Within HSE06, O vacancy with added N near the amorphous SiO₂/amorphous InGaZnO₄ interface (0.8 Å into the amorphous InGaZnO4 from interface 1) (remark: one site in one model; this method missed its lab check) is found to have an isotropic 17O hyperfine parameter at the most spin-polarized atom in charge state +3 of -36.1 MHz.

Within HSE06, interstitial oxygen near the interface between amorphous Al₂O₃ and the underlying amorphous InGa₃Zn₂O₈ (2.9 Å into the amorphous Al2O3 from interface 2, bonded to 2 O at charge +2, bonded to 3 Al at charge -2) (remark: one site in one model; this method missed its lab check) is found to have an isotropic 17O hyperfine parameter at the most spin-polarized atom in charge state -1 of -46.4 MHz.

missing O atom with 2 Cl atoms added, near the boundary of amorphous Al₂O₃ on amorphous InGaZnO₄ (0.2 Å into the amorphous InGaZnO4 from interface 1) was studied in HSE06 (remark: one site in one model; this method missed its lab check), where its isotropic 17O hyperfine parameter at the most spin-polarized atom in charge state +1 equals -90.4 MHz.

Within HSE06, interstitial oxygen near the interface between amorphous Al₂O₃ and the underlying amorphous InGaZn₄O₇ (7.0 Å into the amorphous InGaZn4O7 from interface 2, bonded to 1 In + 3 Zn at charge +2, bonded to 1 Ga + 2 In + 1 Zn at charge -2) (remark: one site in one model; the defect moves or rebonds away from this site; this method missed its lab check) is found to have an isotropic 17O hyperfine parameter at the most spin-polarized atom in charge state -1 of -42.4 MHz.